Mg3PSb (P3m1), at 2 GPa by DFT-PBEsol → a 4.306 Å, unit cell dimension c 6.752 Å, density 3.456 g/cc, average nearest-neighbour interatomic distance 2.669 Å
Ag3 Ni3 Sn2 (Pm) by DFT-PBEsol → a 6.626 Å, b 3.046 Å, unit cell dimension c 6.674 Å, density 9.104 g/cc, average nearest-neighbour interatomic distance 2.501 Å, β angle of the conventional unit cell 93.61 degrees
Cu1 Li1 O2 (P3m1) by DFT-PBEsol → a 2.958 Å, unit cell dimension c 4.977 Å, density 4.512 g/cc, average nearest-neighbour interatomic distance 1.927 Å, distance from copper to the closest atom in its first coordination shell 1.939 Å, longest Cu–X distance (X = first-shell neighbor) 2.053 Å
Al2 Lu1 O6 Sc1 (P2₁/c), 12 GPa by DFT-r2SCAN → a 7.645 Å, b 5.180 Å, unit cell dimension c 5.227 Å, density 5.975 g/cc, average nearest-neighbour interatomic distance 1.842 Å, distance from aluminum to the closest atom in its first coordination shell 1.718 Å
antimony(III) telluride (R3̄m), under biaxial strain of -0.5% in the (0001) plane by PBE+D3(BJ) → a 4.251 Å, unit cell dimension c 30.02 Å, density 6.641 g/cc, average nearest-neighbour interatomic distance 3.029 Å, distance from antimony to the closest atom in its first coordination shell 3.000 Å, longest Sb–X distance (X = first-shell neighbor) 3.145 Å; vs lab value: unstrained Sb2Te3 (R-3m): density = 6.49 g/cm³; unstrained Sb2Te3 (tetradymite, R-3m): a = 4.25, c = 30.3 Å (298 K)
Ag1 Al1 (P6̄m2), +1.6% strain applied along the [0001] axis by DFT-PBE → a 2.965 Å, unit cell dimension c 4.479 Å, density 6.568 g/cc, average nearest-neighbour interatomic distance 2.819 Å, distance from silver to the closest atom in its first coordination shell 2.819 Å, longest Ag–X distance (X = first-shell neighbor) 2.965 Å
Y2Sc2AlIn3N8 (P2), +1.5% uniaxial strain along [001] by DFT-PBE → a 5.673 Å, b 6.607 Å, unit cell dimension c 5.767 Å, density 6.115 g/cc, average nearest-neighbour interatomic distance 2.231 Å, distance from scandium to the closest atom in its first coordination shell 2.201 Å
Mg2 O3 Zn1 (P3̄m1), +1.6% strain applied along the [11̄00] axis by DFT-r2SCAN → a 3.022 Å, unit cell dimension c 7.282 Å, density 4.720 g/cc, average nearest-neighbour interatomic distance 2.099 Å, distance from zinc to the closest atom in its first coordination shell 2.129 Å, longest Zn–X distance (X = first-shell neighbor) 2.170 Å
SrCaCd2O4 (P4/mmm) by DFT-PBEsol → a 4.291 Å, unit cell dimension c 6.489 Å, density 5.788 g/cc, average nearest-neighbour interatomic distance 2.282 Å
LiMnO2 (P-1) by DFT-PBE → a 2.799 Å, b 3.104 Å, unit cell dimension c 5.071 Å, density 4.117 g/cc, average nearest-neighbour interatomic distance 1.957 Å, distance from lithium to the closest atom in its first coordination shell 2.084 Å; vs lab value: LiMnO2 (orthorhombic, Pmmn): density = 4.2 g/cm³
NaLaZr2O6 (Amm2) by DFT-r2SCAN → a 8.310 Å, b 5.778 Å, unit cell dimension c 5.856 Å, density 5.200 g/cc, average nearest-neighbour interatomic distance 2.134 Å, shortest Zr nearest-neighbor distance 2.035 Å
Ir1 Ni2 Pd1 Si4 (Pm), under biaxial strain of +2% in the (010) plane by DFT-PBEsol → a 5.363 Å, b 3.297 Å, unit cell dimension c 6.015 Å, density 8.251 g/cc, average nearest-neighbour interatomic distance 2.339 Å, distance from nickel to the closest atom in its first coordination shell 2.277 Å